According to HSE06 hybrid DFT, the C-Mg pair (C(Si)–Mg(Si)) in 4H-SiC (4H polytype, charge +1, spin 3/2, on the hexagonal site of Si and the quasi-cubic site of Si, about Cs symmetry, nucleus: Si with 4 C at 1.87 to 1.88 Å, 1.87 Å from the atom with the most spin) (remark: the isotropic part lacks core polarization) has a ²⁹Si HFC Axx (principal value of smallest magnitude) of 10.2 MHz, a ²⁹Si hyperfine parameter A2 (principal values ordered by magnitude) of 10.2 MHz and a largest-magnitude principal value of the ²⁹Si hyperfine tensor of 10.9 MHz.